DFT results

We ran r²SCAN on YLuCl₂F₄ (space group I4/mmm, #139) and found that its calculated band gap is 6.23 eV. When CuZnAs (space group F-43m) is calculated with HSE06, the calculated band gap is 0.00 eV. When ScZr₄In(010) surface (space group Cmmm, #65) (thickness t = 7.1 Å) is calculated with WC, the calculated band gap is 0.00 eV. When the (10-10) surface of Ti3Pd4In2 (space group P-3m1) (15.4 Å film) is calculated with HSE06, the calculated band gap is 0.00 eV. We ran LDA on the (11-20) surface of Hf3ZrCN2 (space group R3m) (8.0 Å film) and found that its calculated band gap is 0.00 eV. We ran HSE06 on the (110) surface of PdAl4Si (space group I41/amd) (4.2 Å film) and found that its calculated band gap is 0.00 eV. We ran PBEsol on Au₂Sn(101) surface (space group I4/mmm, #139) (thickness t = 10.2 Å) and found that its calculated band gap is 0.00 eV. When BaIr₂As₂(100) surface (space group I4/mmm, #139) (thickness t = 6.1 Å) is calculated with HISS+SOC, the calculated band gap is 0.00 eV. We ran HSE06+D3 on CaCdI₄ (space group C2/m, #12) and found that its calculated band gap is 3.38 eV. We ran WC on BaWO₃ (space group Pm3̄m, #221) and found that its calculated band gap is 0.00 eV. We ran HSEsol on Cs₂NiH₄(100) surface (space group I4/mmm, #139) (thickness t = 6.1 Å) and found that its calculated band gap is 2.94 eV. When Sc₄Ir₃RhPt₄Zn₄ (space group P4̄3m, #215) is calculated with PBEsol+DMFT, the calculated band gap is 0.00 eV. When ZrTiNi₄Si₁₂ (space group C2/m, #12) is calculated with PBEsol, the calculated band gap is 0.00 eV. We ran HSE06 on zinc-blende SiGe (space group F4̄3m, #216) and found that its calculated band gap is 1.13 eV. As measured, Si0.5Ge0.5 (alloy, amorphous) has an optical gap of 1.43 eV (film, hydrogenated a-Si,Ge:H, about 50 at.% Ge, magnetron sputtered, Tauc plot). We ran HSEsol on Ti₂GeO₆(110) surface (space group C2/c, #15) (thickness t = 7.7 Å) and found that its calculated band gap is 5.27 eV. We ran r²SCAN on the (10-11) surface of La2Pd6Sn (space group P-3m1) (15.4 Å film) and found that its calculated band gap is 0.00 eV. We ran HSE12s on the (110) surface of RhPdZnAl (space group P4mm) (10.7 Å film) and found that its calculated band gap is 0.00 eV. When K₂BiSbS₂Se₂ (space group Cm, #8) is calculated with LDA, the calculated band gap is 0.85 eV. We ran HSE12s+SOC on the (100) surface of BaCaZnP2 (space group Cmc21) (4.2 Å film) and found that its calculated band gap is 1.44 eV. When Ti₂Fe(110) surface (space group I4/mmm, #139) (thickness t = 10.4 Å) is calculated with r²SCAN, the calculated band gap is 0.00 eV. We ran r²SCAN on LaPdAuSn₂(010) surface (space group P2₁/m, #11) (thickness t = 6.9 Å) and found that its calculated band gap is 0.00 eV. When a slab model of the (100) surface of Ca₂AlF₈ (around 13 Å in thickness, indices relative to the ordered structure's axes) is calculated with HSE06, the calculated band gap is 0.00 eV. We ran HISS on TiNbMo₄Ru₂(112̄0) surface (space group R3̄m, #166) (thickness t = 11.0 Å) and found that its calculated band gap is 0.00 eV. When Cd₄HgSeTe₄(100) surface (space group Imm2, #44) (thickness t = 9.1 Å) is calculated with HSE12, the calculated band gap is 2.21 eV.